{"formula": "In10PN", "sg": "P2/m", "xc": "DFT-HSE06", "remark": "doubtful: the cells may differ in a second way, such as a distortion that only some of them made, so their differences needn't come from the stated change", "density of states within about 0.4 eV of the Fermi level [states/eV per atom]": 0.308}
{"formula": "Cu2NiRh", "sg": "Pmm2", "xc": "AM05", "density of states within about 0.4 eV of the Fermi level [states/eV per atom]": 1.143, "spin polarisation near the Fermi level [%]": -16.96, "largest spin moment on one atom [μB]": 0.439}
{"formula": "WC-type NNb", "sg": "P-6m2", "xc": "DFT-HSE06", "density of states within about 0.4 eV of the Fermi level [states/eV per atom]": 0.053}
{"formula": "N3VW2", "sg": "P-62c", "xc": "revTPSS", "density of states within about 0.4 eV of the Fermi level [states/eV per atom]": 0.528}
{"formula": "BiSb3Sc4Te4", "sg": "I4mm", "case": "using the Sc4BiSb3Se4 cell parameters", "xc": "r²SCAN+SOC", "density of states within about 0.4 eV of the Fermi level [states/eV per atom]": 0.394}
{"formula": "MgPt2ScSr", "sg": "F222", "xc": "mBEEF", "density of states within about 0.4 eV of the Fermi level [states/eV per atom]": 0.507}
{"formula": "ordered In2.5Ga0.5S4", "sg": "I-4", "case": "P = 6 GPa", "xc": "DFT-PBEsol", "density of states within about 0.4 eV of the Fermi level [states/eV per atom]": 0.204}
{"formula": "PtSr4", "sg": "P2/m", "xc": "DFT-HSE06", "density of states within about 0.4 eV of the Fermi level [states/eV per atom]": 0.658}
{"formula": "ordered Ta3ZnAl0.5In1.5", "sg": "I4mm", "xc": "DFT-r2SCAN", "density of states within about 0.4 eV of the Fermi level [states/eV per atom]": 0.374}
{"formula": "Ge5P6Sn", "sg": "Cm", "case": "P = 6 GPa", "xc": "HSE06+D3(BJ)", "density of states within about 0.4 eV of the Fermi level [states/eV per atom]": 0.074}
{"formula": "Ge2Y", "sg": "P21/m", "xc": "WC", "remark": "doubtful", "density of states within about 0.4 eV of the Fermi level [states/eV per atom]": 0.412}
{"formula": "Ni10SnGe", "sg": "C2/m", "xc": "rev-vdW-DF2", "density of states within about 0.4 eV of the Fermi level [states/eV per atom]": 1.300, "spin polarisation near the Fermi level [%]": -17.79, "largest spin moment on one atom [μB]": 0.204}
{"formula": "Pd5Sn7", "sg": "I4mm", "case": "-4.5% [100] uniaxial strain", "xc": "DFT-HSE06", "density of states within about 0.4 eV of the Fermi level [states/eV per atom]": 0.290, "energy relative to the unstrained cell [meV/atom]": 13.60, "uniaxial stress, positive in tension [GPa]": -4.666}
{"formula": "PtZr2", "sg": "Immm", "xc": "DFT-PBEsol", "density of states within about 0.4 eV of the Fermi level [states/eV per atom]": 0.620, "shear modulus (Hill average) [GPa]": 61.01, "Young's modulus (Hill average) [GPa]": 161.3, "highest zone-centre vibration of the computed cell [cm⁻¹]": 234.2, "Poisson's ratio (Hill average)": 0.322, "longitudinal speed of sound in a polycrystal [km/s]": 4.636}
{"formula": "GeNi2SiSr", "sg": "Fmm2", "xc": "optB86b-vdW", "density of states within about 0.4 eV of the Fermi level [states/eV per atom]": 0.609}
{"formula": "AlCuZr", "sg": "P-6m2", "xc": "DFT-r2SCAN", "density of states within about 0.4 eV of the Fermi level [states/eV per atom]": 0.540, "resistivity times mean free path, ρλ (in the basal plane) [10⁻¹⁶ Ω m²]": 24.11}
{"formula": "Al2BaO9Sr2Zr", "sg": "P-3m1", "case": "+0.5% equibiaxial strain in (0001)", "xc": "DFT-PBEsol", "density of states within about 0.4 eV of the Fermi level [states/eV per atom]": 0.634, "energy relative to the unstrained cell [meV/atom]": 0.553, "mean in-plane stress, positive in tension [GPa]": 1.432}
{"formula": "Ir3S8", "sg": "R-3", "xc": "DFT-PBEsol", "density of states within about 0.4 eV of the Fermi level [states/eV per atom]": 0.270, "shear modulus (Hill average) [GPa]": 84.25, "Young's modulus (Hill average) [GPa]": 205.3, "elastic constant C11 [GPa]": 244.2, "elastic constant C12 [GPa]": 77.16, "elastic constant C13 [GPa]": 67.28}
{"formula": "Sr2PdAlGa2", "sg": "P-6m2", "xc": "vdW-DF3-opt1", "density of states within about 0.4 eV of the Fermi level [states/eV per atom]": 0.601, "energy of mixing from Sr2PdGa3 and Sr2PdAl3 in the P-6m2 structure [meV/atom]": -1.460}
{"formula": "Ni5V", "sg": "P-1", "xc": "MS2", "density of states within about 0.4 eV of the Fermi level [states/eV per atom]": 1.086}
{"formula": "ordered TiNbSe0.5S0.5", "sg": "Imma", "case": "+2.25% shear, axes [010] and [001]", "xc": "rVV10", "density of states within about 0.4 eV of the Fermi level [states/eV per atom]": 0.670, "energy relative to the unstrained cell [meV/atom]": 0.812, "shear stress [GPa]": 0.636}
{"formula": "AgAuNa2", "sg": "I-4m2", "xc": "DFT-HSE06", "density of states within about 0.4 eV of the Fermi level [states/eV per atom]": 0.250, "highest zone-centre vibration of the computed cell [cm⁻¹]": 201.9}
{"formula": "Sc2YN3", "sg": "Cmcm", "case": "on the lattice of Sc2InN3", "xc": "DFT-PBEsol", "density of states within about 0.4 eV of the Fermi level [states/eV per atom]": 0.051}
{"formula": "CsF3Ta", "sg": "Pm-3m", "xc": "DFT-r2SCAN", "remark": "doubtful: a missing or small moment may come from starting with too little spin, or none", "density of states within about 0.4 eV of the Fermi level [states/eV per atom]": 0.907}
{"formula": "CuNb6Ni2Pt3", "sg": "C2/m", "xc": "DFT-r2SCAN", "density of states within about 0.4 eV of the Fermi level [states/eV per atom]": 0.658, "highest zone-centre vibration of the computed cell [cm⁻¹]": 266.8, "energy of mixing from Nb2PtNi and Nb2PtCu in the P4/mmm structure [meV/atom]": -1.707}
{"formula": "In4Pb3Sn", "sg": "C222", "xc": "DFT-r2SCAN", "density of states within about 0.4 eV of the Fermi level [states/eV per atom]": 0.482, "highest zone-centre vibration of the computed cell [cm⁻¹]": 93.54, "energy of mixing from InSn and InPb in the I41/amd structure [meV/atom]": 1.907}
{"formula": "Ir2Ru", "sg": "Cmcm", "xc": "r²SCAN-L", "density of states within about 0.4 eV of the Fermi level [states/eV per atom]": 1.118}
{"formula": "CaEuLa2Mg2", "sg": "I4/mmm", "xc": "DFT-PBEsol", "density of states within about 0.4 eV of the Fermi level [states/eV per atom]": 1.911, "spin polarisation near the Fermi level [%]": 41.85, "shear modulus (Hill average) [GPa]": 15.56, "Young's modulus (Hill average) [GPa]": 38.97, "elastic constant C11 [GPa]": 56.38, "elastic constant C12 [GPa]": 2.44}
{"formula": "C6Hf2Mo3V", "sg": "P3m1", "case": "using the Hf2Ta3VC6 cell parameters", "xc": "DFT-PBEsol", "density of states within about 0.4 eV of the Fermi level [states/eV per atom]": 0.472}
{"formula": "YPdAuAg", "sg": "F222", "xc": "SG4", "density of states within about 0.4 eV of the Fermi level [states/eV per atom]": 0.403}
{"formula": "InGa5N4As2", "sg": "P1", "xc": "r²SCAN+SOC", "density of states within about 0.4 eV of the Fermi level [states/eV per atom]": 0.037}
{"formula": "YZr3Al8", "sg": "P3m1", "xc": "AM05", "density of states within about 0.4 eV of the Fermi level [states/eV per atom]": 0.425}